Within SevenNet-l3i5 (machine-learned potential), ReOF2 (C2/m) (remark: doubtful: it includes the strain energy of another functional's geometry) is found to have a heat of formation of -1.8 eV/atom.

Within LDA, Mg6SnO8 (Fm-3m) (remark: doubtful: it includes the strain energy of another functional's geometry) is found to have a heat of formation of -2.8 eV/atom.

HfZr6N7 (I4/mmm) was studied in HSE06, where its heat of formation equals -1.8 eV/atom.

Within optPBE-vdW, K2NiCl5 (I4mm) is found to have a heat of formation of -1.5 eV/atom.

Within r2SCAN, RbBe2F5 (C2) is found to have a heat of formation of -3.4 eV/atom.

Ga2AlNAs2 (Cm) was studied in HSE06 (remark: doubtful: it includes the strain energy of another functional's geometry), where its heat of formation equals -0.4 eV/atom.

BaPd5Au7 (Imm2) was studied in r²SCAN+SOC (remark: doubtful: it includes the strain energy of another functional's geometry), where its heat of formation equals -0.3 eV/atom.

Within BLYP, Sr4IrRuO8 (Cmmm) (remark: doubtful: it includes the strain energy of another functional's geometry) is found to have a heat of formation of -2.3 eV/atom.